Computed values

Formula  Symmetry  System  Theory  Remark  Result  observed
WSiO5  C2/c  electrons  HSE06 with spin–orbit coupling  -  highest power factor over relaxation time (300 K) 17 ×10¹⁰ W/(m K² s); highest power factor over relaxation time (600 K) 36 ×10¹⁰ W/(m K² s); highest power factor over relaxation time (900 K) 54 ×10¹⁰ W/(m K² s)  -
Cs4IrO4  C2/m  -  DFT (r2SCAN)  -  rms displacement at 298 K (O, a) 0.172 Å; rms displacement at 298 K (O, b) 0.115 Å; rms displacement at 298 K (O, c) 0.165 Å  -
RuBe2  P63/mmc  -  DFT (r2SCAN)  -  rms displacement along one axis at 298 K (Ru) 0.057 Å; rms displacement along one axis at 298 K (Be) 0.074 Å  -
orthorhombic CaSn$_2$S$_4$  Pnma  -  r2SCAN+rVV10  has imaginary modes  most imaginary phonon frequency -16 cm-1; highest phonon frequency 387 cm-1; highest longitudinal phonon frequency at gamma 387 cm-1  -
cubic Laves phase ThMg$_2$  -  -  DFT (r2SCAN)  -  resistivity at 300 K 57.0 μΩ cm  -
rhombohedral Ca$_4$RuO$_6$  R$\bar{3}$c  -  PBEsol+U  -  highest polar longitudinal frequency 646 cm-1  -
monoclinic AsSe$_2$  C2  p-type carriers  HSE06 with spin–orbit coupling  -  Seebeck coefficient at 900 K (doping 1e+18 per cm³) 665 μV/K; Seebeck coefficient at 900 K (doping 1e+19 per cm³) 467 μV/K; Seebeck coefficient at 900 K (doping 1e+20 per cm³) 272 μV/K; Seebeck coefficient at 900 K (doping 1e+21 per cm³) 104 μV/K  -
BiMg2ScO6  R3  holes  r2SCAN with spin–orbit coupling  -  highest power factor over relaxation time (300 K) 23 ×10¹⁰ W/(m K² s); highest power factor over relaxation time (600 K) 28 ×10¹⁰ W/(m K² s); highest power factor over relaxation time (900 K) 28 ×10¹⁰ W/(m K² s)  -
trigonal YAlTeO$_6$  P$\bar{3}$1c  for T = 600 K  DFT (r2SCAN)  -  median free path (heat carriers) 20 nm; median speed (heat carriers) 3.5 km/s; median lifetime (heat carriers) 5.1 ps  -
BaSbAsO6  P312  at 300 K  DFT (r2SCAN)  -  frequency below which heat is carried in 100 nm grains (50%) 89 cm-1; frequency below which heat is carried in 100 nm grains (90%) 280 cm-1  -
CsCl-type RuGa  -  -  DFT (r2SCAN)  -  vibrational free energy (50 K) 31 meV/atom; vibrational free energy (100 K) 28 meV/atom; vibrational free energy (200 K) 10 meV/atom; vibrational free energy (298 K) -19 meV/atom; vibrational free energy (600 K) -151 meV/atom; vibrational free energy (1000 K) -384 meV/atom  -
trigonal niobium subcarbide  P$\bar{3}$m1  -  DFT (r2SCAN)  -  resistivity at 300 K (a) 25 μΩ cm; resistivity at 300 K (c) 21 μΩ cm  Nb2C (hcp, P63/mmc): resistivity 65 μΩ cm (298 K)
trigonal Mg$_4$CdTe$_5$  P3m1  for T = 300 K  r2SCAN+rVV10  -  cubic forces at classical thermal displacements percent of harmonic 23; four phonon percent of heat carrying phonons scattering 20  -
monoclinic Ga$_3$AlN$_4$  Cm  for T = 600 K  DFT (r2SCAN)  -  lattice thermal conductivity 56 W/(m K); isotopically pure lattice thermal conductivity 57 W/(m K); lattice thermal conductivity in 100 nm grains 21 W/(m K); lattice thermal diffusivity 17 mm²/s; isochoric heat capacity 3.33 MJ/(m³ K); heat capacity weighted anharmonic linewidth percent of frequency 0.74  -
GaAl2N3  Cc  -  DFT (r2SCAN)  -  mean phonon frequency (Ga) 243 cm-1; mean phonon frequency (Al) 439 cm-1; mean phonon frequency (N) 617 cm-1  -
hexagonal SrRh$_6$As$_4$  P$\bar{6}$m2  -  DFT (r2SCAN)  -  superconducting gap 0.093 meV; London penetration depth 76 nm; coherence length 550 nm; Sommerfeld coefficient with phonon enhancement 17 mJ/(K² mol of formula units); states of both spins at Fermi level 0.46 per eV per atom; plasma energy 3.1 eV  -